With HSE, we obtain for rhombohedral AgInSeTe (R3m) a D(E) averaged from about 0.2 eV below to about 0.2 eV above EF of 0.188 states/eV per atom and a mean Fermi speed of 3.175 10⁵ m/s.

Calculations on a (001)-oriented orthorhombic FePd₃Cu surface (Cmcm) (7.7 Å film) with GGA-PBEsol yield a D(E) averaged from about 0.2 eV below to about 0.2 eV above EF of 0.774 states/eV per atom, an electron spin polarization in an energy window around EF of -58.25 % and a max. atomic spin moment ms of 3.332 Bohr magnetons.

With GGA-PBEsol, we obtain for In2Ga2Al2P3N3 (Pmm2) a D(E) averaged from about 0.4 eV below to about 0.4 eV above EF of 0.091 states/eV per atom and a mixing energy relative to InGaAlN₃ and InGaAlP₃ in the Pmm2 structure of 208.1 meV per atom.

With r2SCAN+D3(BJ), we obtain for a sheet of Sb2SeTe2 (C2/m) (1 layer) a hole effective mass mh* harmonically averaged over directions of 0.222 m_0.

With GGA-PBEsol, we obtain for a Ge atom occupying a Ga lattice site in cubic HfCoNiGa (F4̄3m) (1 in 8) a D(E) averaged from about 0.4 eV below to about 0.4 eV above EF of 0.804 states/eV per atom and a max. atomic spin moment ms of 0.000 Bohr magnetons.

Calculations on a neutral In vacancy in Ti5In (P-62m) (36-atom cell, In-rich) with DFT-LDA (remark: doubtful: it includes the strain energy of another functional's geometry) yield a formation enthalpy of 3.71 eV.

Calculations on neutral Sn on the Cu site in hexagonal CoCuSn₂ (P6̄m2) (32-atom cell, from the pure elements) with MACE-MPA-0 (machine-learned potential) yield a formation enthalpy of 0.69 eV.

Calculations on Pt substituting for Si (6-fold site) in γ-Si3N4 (Fd-3m) (16.7% Pt) with r²SCAN yield a calculated largest energy gap near the Fermi level of 2.544 eV and a calculated E_gap (HOMO-LUMO) of 2.544 eV. As measured, undoped Si3N4 (c (cubic), Fd-3m) has a band gap of 4.8 eV.